DFT results

chalcopyrite magnesium silicon nitride, -2.4% (001) biaxial strain; PET-OMAD-S (machine-learned potential); E(ε) − E(0) 6.560 meV/atom; average in-plane stress (σxx + σyy)/2 (tensile > 0) -4.228 GPa